Calculated properties

A Zn atom (neighbours O at 1.91, 1.93 and 2.01 Å; nearest metal Zn at 2.90 Å; 2.15 Å from the defect) at an O vacancy with one H 3.5 Å away (charge 0; as H on metal; the missing O was bonded to 1 In, 1 Ga and 2 Zn; the metals nearest to the vacant site are Zn at 1.6 Å, Ga at 2.1 Å, Zn at 2.2 Å, Zn at 2.2 Å and Zn at 3.6 Å) in amorphous InGaZnO4 was studied in LAK on r²SCAN geometries (remark: a learned potential made the glass; this form is never the stable one in HSE06), where its site-projected s spin magnetisation (PAW sphere) equals 0.002 electrons, its p-projected spin density integrated over the atomic PAW sphere equals 0.009 electrons and its d spin density integrated over the atom's PAW sphere equals 0.008 electrons.

Within r²SCAN+rVV10, the reaction Si-C + HCl → Si-Cl + H-C of one molecule with one Si-C bond in hydrogenated amorphous silicon carbide (a-SiC:H, 42 at.% H, Si40C44H60 cell) (barrier top at a typical 1.92 Å bond, attacked Si 4-fold coordinated by C, leaving C bound to 2 H and 2 Si at 103°, 109° and 120° to the bond) (remark: the glass is a bond-switching model) is found to have a Bader charge on Si at the site of attack of 2.61 e, a Bader charge on the leaving C atom of -1.25 e, a Bader charge on the Cl atom of the molecule of -0.65 e and a transferred-H Bader charge of 0.28 e.

single Pb atom on free-standing ML 1T-SnS2 with a top-bottom S vacancy pair at the shortest possible separation (relaxed adsorption geometry) was studied in r²SCAN+rVV10 (remark: this method missed its lab check), where its distance from the sheet's mid-plane equals 2.49 Å.

Within LAK on r²SCAN geometries, an In atom (bonded to 5 O at 2.02 to 2.47 Å) in amorphous InZnO_x (In/Zn = 2/1) (defect-free quenched configuration #5) (remark: such values missed their lab check, which had only other elements; a learned potential made the glass) is found to have a C_Q (e²qQ/h) of ¹¹⁵In of -436 MHz.

the Si-Si bond rupture of SiH-Si under attack by HF2⁻ (with NH4⁺) in aqueous solution, at a corner of a ten-atom cage of silicon with H caps, as on a (111) face (cluster model) (reactants plus 3 explicit H2O, preformed etchant complex conc. 1 M, associative mechanism) was studied in PBE0-D3(BJ)/SMD//B3LYP-D4 (remark: this method missed its lab check), where its G_rel of the reactant complex (RC) at 25 °C, with the infinitely separated reactants set to zero equals 26.3 kJ mol⁻¹, its free energy of activation from the separated reactants to the first transition state at 25 °C (Si–F bond formation with 2 hydrogen transfers) equals 77.1 kJ mol⁻¹, its Gibbs free energy of the first intermediate (adduct) relative to the separated reactants at 25 °C equals 70.8 kJ mol⁻¹, its ΔG(IM2) relative to isolated reactants (bond cleaved, new group on central atom, T = 25 °C) equals 108.5 kJ mol⁻¹, its TS3 Gibbs energy vs. free reactants (2 H transfers, 25 °C) equals 117.4 kJ mol⁻¹ and its Gibbs free energy of the product complex relative to the separated reactants at 25 °C equals -7.9 kJ mol⁻¹.

Within rev-vdW-DF2, a single Pt adatom on monolayer WS2 (remark: the same calculation in r2SCAN+rVV10 missed its lab check on metal adatoms) is found to have an adatom adsorption energy, E_ads = E(slab+atom) − E(slab) − E(atom) of -2.791 eV.

Within ωB97M-V//ωB97X-D3(BJ), gaseous MgCp(OtBu) (name: (tert-butoxo)(cyclopentadienyl)magnesium) (remark: not checked against measurements) is found to have a vertical ionization potential of 8.78 eV and an adiabatic IE of 8.38 eV.

The reaction Hf(tfac)4* → Hf vacancy + Hf(tfac)4(g) (tfac = trifluoroacetylacetonate) at a top Hf atom (originally bonded to 4 O and 3 Cl) on m-HfO2(-111) chlorinated to 9.2 Cl per nm² (1.31 nm² supercell) was studied in rev-vdW-DF2//r²SCAN+rVV10 (remark: not checked against measurements; crowded by its periodic images; includes the strain of a crowded layer; may include a rearrangement of the surface), where its E_des of the etch product equals 1.33 eV.

The band of the Sn-O stretch of OH bonded to Hf and Sn (one mode per cell) at the reacting site after the step Sn-O-H* + HfCl4 → Sn-O-HfCl3* + HCl (earlier: SnCl4 binds at O-H and loses Cl as HCl, then H2O replaces the grafted group's Cl with OH, releasing HCl (three times)) on α-cristobalite SiO2(101) with 4.9 single silanols per nm² (1.6 nm² cell) was studied in r²SCAN+rVV10 (remark: the product may have lower forms; less sure, as it couples to atoms that were held), where its participation of the named motion in the band equals 34 %.

Within rev-vdW-DF2//r²SCAN+rVV10, trisilylamine adsorbed on bare bixbyite Y2O3(111) (coverage 0.52 per nm², reacted: split into Si2NH6 (on Y) and SiH3 (on O), 1 Si-N bond opened) (remark: not checked against measurements; other products may be lower) is found to have a reactive adsorption energy relative to the gas-phase molecule (negative = exothermic) of -2.38 eV.

Within ωB97M-V/SMD//B3LYP-D4, intermediate II of the aqueous-phase hydrolysis of Ge–O in Ge(OH)3–OGe(OH)3 (GeO2 cluster) (4 further explicit waters, in pure water, associative path; at this point: adduct) is found to have a Wiberg index of the scissile Ge–O bond to the leaving group of 0.48, an intrinsic atomic orbital partial charge on the central germanium atom of 1.71 e and a leaving-oxygen IAO charge of -0.93 e.

Within PBEsol on HSE06 geometries, a vacancy of Si in ZrSiO4 in I41/amd (charge 0, spin 1, about C1 symmetry, nucleus: Si with 4 O at 1.62 to 1.64 Å, 3.07 Å from the atom with the most spin) (remark: a lower, rearranged state exists; the state is in doubt) is found to have an atomic spin population (Voronoi partitioning) of 0.000 electrons.

Within DD-r²SCAN, Se on Si's site next to interstitial F in diamond cubic Si in Fd-3m (in its lowest form at each charge) is found to have a lowest principal value of the force dipole tensor at defect charge q = +1, Fermi level at the top of the valence band (positive when it dilates the crystal) of 4.5 eV, an elastic dipole P_mid (intermediate eigenvalue, positive for outward expansion of the crystal), charge +1, EF = VBM of 4.5 eV and a largest elastic dipole eigenvalue at charge +1, Fermi energy at the valence-band maximum (positive if the lattice expands) of 22.2 eV.

Within a mean-field microkinetic model on r²SCAN+rVV10//rev-vdW-DF2 (worse than guessing on published processes), thermal ALD of Cu on Cu(111) from [Cu(iPrNC(CH3)NiPr)]2 and Zn(C2H5)2, in that order (doses: 10 Pa for 2 s then 100 Pa for 10 s, with 5 s purges, iPr-amd: N,N'-diisopropylacetamidinate) (remark: this model missed its lab check; the precursor already loosens a ligand as it lands; the model has no sink for the precursor's carbon, so any that stays limits growth; unlimited, CVD-like growth from an endless supply of gas, off the film's composition, with solid Cu5Zn8 favoured; the co-reactant alone keeps depositing its own metal; the outcome rests on a by-product's vapour pressure, which is very unsure) is found to have a net GPC (Cu, 200 °C) of 6100 atoms/nm².

A Zn atom (bonded to 4 O; 3.53 Å from the defect) at an O vacancy (charge +2; the missing O was bonded to 2 Ga and 1 Zn; nearest metals Ga at 1.9 Å, Zn at 2.3 Å, Ga at 2.6 Å, Zn at 3.2 Å and Zn at 3.2 Å) in amorphous In-Ga-Zn oxide (In:Ga:Zn = 1:2:1) was studied in LAK on r²SCAN geometries (remark: such values missed their lab check; a learned potential made the glass), where its C_Q(⁶⁷Zn) equals 24.0 MHz.

Within PW6B95-D3(BJ)//ωB97X-D3(BJ), the gas-phase ligand exchange Ir(hfac)(CO)2 + BH3 → IrH(CO)2 + BH2OC(CF3)(CHC(CF3)(O)) (hfac: hexafluoroacetylacetonate) (remark: not checked against measurements) is found to have an enthalpy change at 298 K from the separated reactants to the singlet activated complex of step 2 of 2 of -37.4 kJ mol⁻¹.